First-principles data

## GaN(10-10) with every surface Ga capped by one NH2 and every surface N by one H, reaction NH2* + MeOH → OMe* + NH3 (surface group's replacement), 0.99 nm² supercell
r2SCAN+rVV10 results
d_Ga–O (newly formed bond, final state): 1.85 Å